SnPd<sub>2</sub>La<sub>2</sub> (P4/mbm, tetragonal) by DFT (PBEsol) => near-Fermi-level density of states (DOS, window half-width ≈ 0.2 eV) 0.596 states/eV per atom, modulus of rigidity (Hill average) 30.73 GPa, Young's modulus (Voigt–Reuss–Hill average) 82.20 GPa, elastic tensor component C<sub>11</sub> 116.9 GPa, elastic tensor component C<sub>12</sub> 60.17 GPa, elastic tensor component C<sub>13</sub> 72.58 GPa
Al<sub>3</sub>Ga<sub>2</sub>NiLu<sub>3</sub> (P-62m, hexagonal) by DFT (r2SCAN) => near-Fermi-level density of states (DOS, window half-width ≈ 0.2 eV) 0.248 states/eV per atom
In<sub>2</sub>Ir<sub>2</sub>Ca (I4/mmm, tetragonal) by DFT (r2SCAN) => near-Fermi-level density of states (DOS, window half-width ≈ 0.2 eV) 0.414 states/eV per atom
Ga<sub>4</sub>Sc<sub>5</sub> (C2/m, monoclinic), at the lattice parameters of Sc<sub>5</sub>Pb<sub>4</sub> by DFT (r2SCAN) => near-Fermi-level density of states (DOS, window half-width ≈ 0.2 eV) 0.910 states/eV per atom
Fe<sub>5</sub>ZrTa<sub>4</sub> (P4/mmm, tetragonal), at a pressure of 6 GPa by hybrid DFT (HSE06) => near-Fermi-level density of states (DOS, window half-width ≈ 0.2 eV) 0.532 states/eV per atom, spin polarization P close to the Fermi level 20.77 %, largest atomic spin magnetic moment 2.478 μB
Ni<sub>2</sub>Mo<sub>5</sub> (C2/m, monoclinic), at a pressure of 9 GPa by HISS => near-Fermi-level density of states (DOS, window half-width ≈ 0.2 eV) 0.482 states/eV per atom
Ag<sub>3</sub>Ta<sub>5</sub> (C2/m, monoclinic) by TPSS => near-Fermi-level density of states (DOS, window half-width ≈ 0.2 eV) 0.856 states/eV per atom
PtNb2Te6 (C2/m) by HSE06+D3(BJ) => near-Fermi-level density of states (DOS, window half-width ≈ 0.2 eV) 0.337 states/eV per atom
PbNb<sub>4</sub>C<sub>2</sub> (R-3m, rhombohedral) by hybrid DFT (HSE06) => near-Fermi-level density of states (DOS, window half-width ≈ 0.2 eV) 0.538 states/eV per atom
Al<sub>3</sub>Ir<sub>2</sub> (P6<sub>3</sub>/mmc, hexagonal), at a pressure of 6 GPa by MS-B86bl => near-Fermi-level density of states (DOS, window half-width ≈ 0.2 eV) 0.349 states/eV per atom
Bi<sub>2</sub>MnO<sub>6</sub> (P-31m, trigonal) by WC => near-Fermi-level density of states (DOS, window half-width ≈ 0.2 eV) 0.382 states/eV per atom, spin polarization P close to the Fermi level 6.42 %, largest atomic spin magnetic moment 2.651 μB
Ti2SnS3Se3 (P3m1) by BEEF-vdW => near-Fermi-level density of states (DOS, window half-width ≈ 0.2 eV) 0.192 states/eV per atom